DFT-r2SCAN run on BaRu2O8 in No. 12, (22-1) surface plane finished: surface energy σ = 0.13 J/m2
DFT-r2SCAN run on MgPdSn in No. 62, (101) surface plane finished: surface energy σ = 0.89 J/m2
DFT-r2SCAN run on Ga4Bi3Sb in No. 121, (001) surface plane finished: surface energy σ = 0.56 J/m2
DFT-r2SCAN run on YOsBeB in No. 33, (210) surface plane finished: surface energy σ = 2.24 J/m2
DFT-r2SCAN run on LiLaMg2 in No. 131, (112) surface plane finished: surface energy σ = 0.82 J/m2
DFT-r2SCAN run on Na4AgAu in No. 124, (100) surface plane finished: surface energy σ = 0.40 J/m2
DFT-r2SCAN run on ZnGaTiN3 in No. 4, (100) surface plane finished: surface energy σ = 1.58 J/m2
DFT-r2SCAN run on YZrB4 in No. 191, (0001) surface plane finished: surface energy σ = 2.84 J/m2